DFT results

| Formula | System | Theory | Remark | Mass-weighted displacement ΔQ between the charge states (0/-1) [amu^½ Å] | Largest displacement of an atom between the charge states (0/-1) [Å] |
|---|---|---|---|---|---|
| β-Si3N4 | H_i-B_Si associate, spin magnetic moments of 0 and 1 μB in charge states 0 and -1, respectively, metastable in charge state 0 | r2SCAN | one charge is never the lowest (negative U) | 1.89 | 1.13 |
| monoclinic HfO2 | point defect Cr_Hf, net spin moment: 2 μB for charge 0, 3 μB for charge -1 | r2SCAN | - | 2.02 | 0.12 |